DFT results

According to r2SCAN+rVV10, F-43m GaN(110) on F-43m InSb(110) has a work of separation of 1.00 J/m², a shortest distance across of 2.26 Å and an interface dipole of 0.246 eV.